We ran GGA-PBEsol on MnPt3Cu (Cmcm) (remark: not the ground state) and found that its aggregate compressional wave velocity V_P is 4.471 km/s, its transverse wave speed c_T in a polycrystalline solid is 2.244 km/s and its θ_D from elastic constants is 312.1 K.
When Sr2AlGeAs (P2_1/m) is calculated with GW (G0W0@r2SCAN), the theoretical E_g (direct) is 0.930 eV.
When a neutral Mg vacancy (site 5 of 5) in Mg14InBi (P4/mmm) (32-atom cell, from the pure elements) is calculated with LDA (remark: doubtful: it includes the strain energy of another functional's geometry), the E_form is 0.70 eV.
We ran PBEsol+D3(BJ) on Mg2ZnO3 (Cmc2_1) and found that its theoretical E_g (direct) is 2.504 eV.